Calculated properties

Mg3Rh3Ga (110) surface (#65) by r²SCAN → E_surf 1.4 J/m2
In2Ge2O7 (110) surface (#227) by r²SCAN (remark: may be polar) → E_surf 1.7 J/m2